DFT results

Iridium replacing gallium (Ir_Ga) in InGaZnO4 (#10) (Ga and Zn ordered in rows, charge 0, spin 1, about Cs symmetry, nucleus: Ir with 5 O at 2.02 to 2.10 Å, part of the defect and with the most spin) was studied in DD-PBE0 on HSE06 geometries (remark: transition-metal guests' couplings missed their lab check; the orbital term is left out, and may be large; the isotropic part lacks core polarization), where its anisotropic ¹⁹³Ir hyperfine constant b (A∥ = a + 2b) equals -22.2 MHz.